Simulation summary

We ran HSE06 on r2SCAN geometries on an O atom (bonded to 1 In, 1 Ga and 1 Zn; 3.43 Å from the defect) at an O vacancy with one H 4.4 Å away (charge -1; as H on metal; the missing O was bonded to 3 In; the metals nearest to the vacant site are In at 1.5 Å, In at 2.2 Å, Ga at 2.5 Å, In at 2.7 Å and In at 3.5 Å) in amorphous phase of In-Ga-Zn-O with 3:1:2 cation stoichiometry (remark: such values missed their lab check; a learned potential made the glass; it may ionize in a larger cell; metals trap two of the electrons, and in HSE06 such forms are almost never as stable as charge +1; includes a lasting rearrangement of the glass) and found that its quadrupole coupling C_Q of ¹⁷O is 3.21 MHz. We ran RPBE//r2SCAN+rVV10 on the reaction Mn(NMe3)* + 2 Cl* → Mn vacancy + MnCl2(NMe3)(g) at a top Mn atom (originally bonded to 5 Cl) on MnCl₂(101̄4) slab (1.58 nm² cell) (remark: not checked against measurements) and found that its desorption energy of the etch product is 0.67 eV. We ran PBE0-D3(BJ)/SMD//B3LYP-D4 with 12 explicit outer waters on [Hf(C₂O₄)₂(OH)₂(H₂O)]²⁻ + C₂H₂O₄ ⇌ [Hf(C₂O₄)₃(H₂O)₂]²⁻ + H₂O in water (ligand, in any protonation state: oxalate) (remark: not checked against measurements, and ωB97M-V/SMD's mean absolute error on binding constants is 2.5 log units) and found that its log10 of the equilibrium constant at 25 °C is 12.0. We ran r²SCAN on diffusive transport of boron in the bulk of tungsten (remark: this method missed its lab check) and found that its migration barrier of the interstitial B is 1.70 eV. When the aqueous cleavage of the Nb-N bond of NbO(OH)2-NHNbO(OH)2 (a cluster model of the oxidised surface of a nitride of Nb) by HF (3 further explicit waters, etchant at 1 mol/L, a path on which the metal first binds the new group) is calculated with LC-ωPBE-D3(BJ)/SMD//B3LYP-D4 (remark: this method missed its lab check; the change with temperature is unreliable; the metal has fewer neighbors than in many solids, so may react far more easily than its film; the metal may hold too few waters; ωB97M-V's barriers on metals are below measured ones; forms with a further bridge, which can be much lower, were left out), the log10 of the Eyring rate per bond in s⁻¹ (80 °C, 1 mol/L of etchant) is 8.3. We ran HSE06 ΔSCF on a Ga atom (bonded to 1 H at 1.66 Å, 3 N at 1.97 to 2.04 Å and 1 O at 2.01 Å; bonded to the added H; 0.8 Å into the Al0.25Ga0.75N from the interface at the Ga face (0001) of Al0.25Ga0.75N) at interstitial H (charge -1; 0.3 Å into the amorphous Al2O3 from the interface at the Ga face (0001) of Al0.25Ga0.75N) in a stack of Al₂O₃/Al₀.₂₅Ga₀.₇₅N(0001) stack (remark: atoms' shifts narrowly missed their lab check; one small model of the interface; the glass has partly ordered) and found that its core-level Ga 2p binding-energy shift (relative to the same atom without the defect) is -0.80 eV. When the reaction Ni(Me-amd)2* → Ni(Me-amd)* + Me-amd* on Al/Ni-terminated NiAl(110) precovered with 4.9 CN per nm² (1.64 nm² cell, Me-amd: N,N'-dimethylacetamidinate) is calculated with r2SCAN+rVV10//rev-vdW-DF2 (remark: the same calculation in rev-vdW-DF2 missed its lab check on clean surfaces' barriers; the saddle has no imaginary mode on a rigid slab; the barrier may be too low, as DFT didn't follow the whole path), the activation barrier from the adsorbed reactant is 0.77 eV. When the decomposition of surface-bound CH₃CH(CH₃)OH to surface-bound CH₃C(CH₃)OH and H on Rh(111) with 3.0 coadsorbed CH₂CHCH₂ per nm² (1.01 nm² cell) is calculated with optB88-vdW//rev-vdW-DF2 (remark: the same calculation in rev-vdW-DF2 missed its lab check on clean surfaces' barriers), the activation barrier from the adsorbed reactant is 1.19 eV and the energy of the transition state relative to the gas-phase reactant is 0.39 eV. When an O vacancy with added F near the Si₄O₅N₂/Si(001) interface (1.5 Å into the amorphous Si4O5N2 from interface 1) is calculated with HSE06 (remark: one site in one model), the net spin moment (charge state +1) is 0.00 μB, the length of the F atom's shortest bond, to Si (charge state +1) is 1.756 Å and the intrinsic atomic orbital (IAO) charge of the F atom (charge state +1) is -0.45 e. When Ga on Si's site next to interstitial Ni in diamond cubic Si (Fd-3m) (charge 0, spin 1/2, about Cs symmetry, nucleus: Si with 4 Si at 2.36 Å, 5.88 Å from the atom with the most spin, mean of 2 alike) is calculated with HSE06, the net spin on the atom (in its Voronoi cell) is 0.014 electrons, the net s spin on the atom (in its PAW sphere) is 0.001 electrons, the net p spin on the atom (in its PAW sphere) is 0.005 electrons and the net d spin on the atom (in its PAW sphere) is 0.001 electrons. When Au diffusion via vacancies in TiSi (titanium monosilicide) (Pnma, No. 62) (on Ti's site, paired with a vacancy of Ti, axes b < c < a) is calculated with PBEsol on r2SCAN geometries (remark: not checked against measurements), the solute-vacancy binding energy (positive if they attract) is 0.46 eV. We ran HSE06 on interstitial O near the interface of amorphous SiO2 on amorphous InGaZnO4 (4.7 Å into the amorphous InGaZnO4 from interface 1, bonded to 1 Ga + 1 In + 1 O at charge +2, bonded to 2 Ga + 2 In at charge -2) (remark: one site in one model; the defect moves or rebonds away from this site; its depth differs with its charge; this method missed its lab check) and found that its transition level above valence band of amorphous InGaZnO4 (+2/0) is 1.02 eV, its transition level below conduction band of amorphous InGaZnO4 (+2/0) is 1.61 eV, its transition level above valence band of amorphous SiO2 (+2/0) is 1.37 eV and its transition level below conduction band of amorphous SiO2 (+2/0) is 6.10 eV. We ran PBEsol on r2SCAN geometries on an extra Tl atom in porous organosilicate glass (SiCOH) with two methyl groups to three Si (mean over cells' lowest sites) (remark: not checked against measurements; the glass is a bond-switching model) and found that its transition level above valence band (+1/0) is 4.14 eV. We ran optB88-vdW//rev-vdW-DF2 on Al(CH3CH(CH2)CH3)2Cl adsorbed on Al/Cu-terminated θ-CuAl2(101) (remark: the same calculation in rev-vdW-DF2 missed its lab check on binding energies) and found that its harmonic free energy of adsorption at 10 Pa (200 °C) is -0.25 eV, its harmonic free energy of adsorption at 10 Pa (300 °C) is 0.03 eV and its harmonic free energy of adsorption at 10 Pa (400 °C) is 0.32 eV. When an In atom (bonded to 5 O; 2.71 Å from the defect) at an O vacancy (charge +2; the missing O was bonded to 1 In and 3 Zn; nearest metals Zn at 1.7 Å, Zn at 1.9 Å, Zn at 2.5 Å, In at 2.7 Å and Zn at 3.3 Å) in amorphous oxide of In and Zn in the atomic ratio 1:5 is calculated with r²SCAN (remark: such values missed their lab check, which had only other elements; a learned potential made the glass; includes a lasting rearrangement of the glass), the quadrupole coupling C_Q of ¹¹⁵In is -243 MHz and the field-gradient asymmetry η is 0.71. When the reaction Ta((CH3)3CN)(HN(CH3)2)(N(CH3)2)2(NH)* → Ta((CH3)3CN)(N(CH3)2)2(NH)* + HN(CH3)2* on N-terminated ε-TaN(10-11) is calculated with optB88-vdW//rev-vdW-DF2 (remark: the same calculation in rev-vdW-DF2 missed its lab check; only an estimate, as no saddle converged), the activation barrier from the adsorbed reactant is 0.61 eV.